Compound; Case; Functional; Remark; Average static electronic dipole polarizability [Å3]
gaseous LaBr; name: lanthanum monobromide; ωB97M-V without VV10//ωB97X-D3(BJ); "not checked against measurements; a ground state's spin is unsure; spin-contaminated"; 28.2